Calculated properties

Y-Co-Al compound YCoAl2 [Cmcm], +1% [100] uniaxial strain / PET-OMat-S (machine-learned potential) / min. optical phonon freq. at Γ (imag. as negative) 113.7 cm⁻¹
CdZn2S2Se [C222], +0.5% biaxial strain in the (001) plane / Stillinger-Weber (force field) (remark: doubtful: it relaxed to a cell whose proportions differ from the given one's by over 8%) / min. optical phonon freq. at Γ (imag. as negative) 58.57 cm⁻¹
Ti-Cu-Zn-In compound TiCuZnIn [F-43m] / HSE / min. optical phonon freq. at Γ (imag. as negative) 133.4 cm⁻¹
scandium tungsten carbide (Sc2WC2) [C2/c] / MACE-MPA-0 (machine-learned potential) / min. optical phonon freq. at Γ (imag. as negative) 112.1 cm⁻¹
silver copper iodide (AgCu2I4) [P-42m], -1.2% biaxial strain parallel to (001) / PET-MAD-S 1.6 (machine-learned potential) / min. optical phonon freq. at Γ (imag. as negative) 42.11 cm⁻¹
Nb-Mo-Cu compound NbMoCu [P4/nmm] / r²SCAN / min. optical phonon freq. at Γ (imag. as negative) 96.48 cm⁻¹
calcium rhodium phosphide (CaRhP) [P63/mmc] / PET-OMat-S (machine-learned potential) / min. optical phonon freq. at Γ (imag. as negative) 73.25 cm⁻¹
indium gallium aluminum arsenide (InGa2AlAs4) [Pmm2], +0.8% biaxial strain parallel to (001) / GGA-PBEsol / min. optical phonon freq. at Γ (imag. as negative) 52.64 cm⁻¹
cesium actinium selenide (CsAcSe2) [P63/mmc] / SevenNet-l3i5+D3(BJ) (machine-learned potential) / min. optical phonon freq. at Γ (imag. as negative) 25.78 cm⁻¹
cubic indium mononitride, -3% biaxial strain parallel to (110) / GFN1-xTB (tight binding) / min. optical phonon freq. at Γ (imag. as negative) 434.4 cm⁻¹
Te2O3F2 [P-1], +1% biaxial strain parallel to (001) / PET-MAD-S 1.6+D3(BJ) (machine-learned potential) / min. optical phonon freq. at Γ (imag. as negative) 76.30 cm⁻¹
PdB [Cmcm] / HSE / min. optical phonon freq. at Γ (imag. as negative) 166.5 cm⁻¹
fluorite-type PtAl2 [Fm-3m] / vdW-DF-cx / min. optical phonon freq. at Γ (imag. as negative) 238.1 cm⁻¹
ScNbO4 (scandium orthoniobate) [C2/m] / MACE-MPA-0 (machine-learned potential) / min. optical phonon freq. at Γ (imag. as negative) 82.34 cm⁻¹
V-Al-Mo compound V4AlMo3 [Fmmm] / SevenNet-0 (machine-learned potential) / min. optical phonon freq. at Γ (imag. as negative) 30.64 cm⁻¹
Cs2SrMgI2Br4 [I4/mmm], on the lattice of Cs2CaMgI2Br4 / r²SCAN / min. optical phonon freq. at Γ (imag. as negative) -32.71 cm⁻¹ / direction-averaged optical dielectric constant 3.140 / orientationally averaged refractive index in the long-wavelength limit 1.772 / extraordinary minus ordinary refractive index 0.029